Calculated properties

Within r2SCAN+rVV10, Y adatom on free-standing O-doped 1H-MoTe2 monolayer (one upper-face Te replaced by O) (at the lowest-energy site) (remark: at its deepest site the atom has taken the place of one Mo, which it pushed off) is found to have a shortest Y-Te distance of 2.93 Å.